Calculations on N2O adsorbed on Ru(0001) precovered with 4.9 C2H5 per nm² (1.02 nm² cell) with RPBE//rev-vdW-DF2 (remark: the same calculation in rev-vdW-DF2 missed its lab check on clean surfaces; an adsorbed state may be short-lived; the layer has a lower arrangement that the search missed; the search may have missed a lower arrangement of the layer) yield an adsorption energy relative to that on the clean surface (positive = destabilized) of 0.32 eV.